Simulation summary

According to HISS, P on C's site near the interface of SiO2 on the polar faces of 4H-SiC (1.2 Å into the 4H-SiC from interface 1, the Si face, (0001), of 4H-SiC against SiO2, at a site bonded to 4 Si) (remark: one site in one model; one charge is only metastable; includes a wider rearrangement of the stack; its depth differs with its charge; the same calculation in HSE06 missed its lab check) has a transition level above valence band of 4H-SiC (+1/-1) of 4.11 eV.
At the HISS level, an interstitial C defect in the near-interface region of an Al₂O₃/4H-SiC(0001) stack (2.8 Å into the amorphous Al2O3 from interface 1, the Si face, (0001), of 4H-SiC against Al2O3, bonded to 1 Al + 2 O at charge +2, bonded to 2 Al + 1 H + 1 O at charge -2) (remark: one site in one model; its rebonding leaves an atom further out short of a bond; the defect moves or rebonds away from this site; its depth differs with its charge; the same calculation in HSE06 missed its lab check) shows a transition level above valence band of 4H-SiC (+2/0) of 1.33 eV.